Ti2TaPd3 (Cmmm)
functional: r2SCAN
remark: metallic, and in good metals electrons carry most of the heat
ratio of bulk modulus to shear modulus: 2.78
longitudinal speed of sound: 5.01 km s⁻¹
transverse elastic wave velocity vt: 2.47 km s⁻¹
average sound velocity: 2.77 km s⁻¹
Debye temperature: 330 K
lower limit of lattice thermal conductivity: 0.89 W/(m K)

Ba₈PdPtAu₂ (P2/m, No. 10)
functional: r2SCAN
remark: metallic, and in good metals electrons carry most of the heat
ratio of bulk modulus to shear modulus: 2.58
longitudinal speed of sound: 2.38 km s⁻¹
transverse elastic wave velocity vt: 1.20 km s⁻¹
average sound velocity: 1.35 km s⁻¹
Debye temperature: 111 K
lower limit of lattice thermal conductivity: 0.21 W/(m K)

Na₅Dy₄Si₄O₁₆F (I4̄, No. 82)
functional: r2SCAN
ratio of bulk modulus to shear modulus: 2.14
longitudinal speed of sound: 6.03 km s⁻¹
transverse elastic wave velocity vt: 3.23 km s⁻¹
average sound velocity: 3.61 km s⁻¹
Debye temperature: 470 K
lower limit of lattice thermal conductivity: 1.3 W/(m K)

SrCu₈P₄ (I4/m, No. 87)
functional: r2SCAN
remark: metallic, and in good metals electrons carry most of the heat
ratio of bulk modulus to shear modulus: 3.06
longitudinal speed of sound: 4.84 km s⁻¹
transverse elastic wave velocity vt: 2.31 km s⁻¹
average sound velocity: 2.60 km s⁻¹
Debye temperature: 315 K
lower limit of lattice thermal conductivity: 0.87 W/(m K)

A-site-ordered perovskite DyCu₃Fe₄O₁₂
functional: r2SCAN+U
ratio of bulk modulus to shear modulus: 2.07
longitudinal speed of sound: 7.39 km s⁻¹
transverse elastic wave velocity vt: 4.01 km s⁻¹
average sound velocity: 4.47 km s⁻¹
Debye temperature: 618 K
lower limit of lattice thermal conductivity: 1.8 W/(m K)

potassium disilicate (Cc, No. 9)
functional: r2SCAN
ratio of bulk modulus to shear modulus: 1.35
longitudinal speed of sound: 5.63 km s⁻¹
transverse elastic wave velocity vt: 3.44 km s⁻¹
average sound velocity: 3.79 km s⁻¹
Debye temperature: 455 K
lower limit of lattice thermal conductivity: 1.1 W/(m K)

ScRh₂ (Fd3̄m, No. 227)
functional: r2SCAN
remark: metallic, and in good metals electrons carry most of the heat
ratio of bulk modulus to shear modulus: 2.33
longitudinal speed of sound: 5.89 km s⁻¹
transverse elastic wave velocity vt: 3.08 km s⁻¹
average sound velocity: 3.44 km s⁻¹
Debye temperature: 405 K
lower limit of lattice thermal conductivity: 1.0 W/(m K)

Y₄Ga₃Al (Pmm2, No. 25)
functional: r2SCAN
remark: metallic, and in good metals electrons carry most of the heat
ratio of bulk modulus to shear modulus: 1.51
longitudinal speed of sound: 5.11 km s⁻¹
transverse elastic wave velocity vt: 3.03 km s⁻¹
average sound velocity: 3.36 km s⁻¹
Debye temperature: 345 K
lower limit of lattice thermal conductivity: 0.74 W/(m K)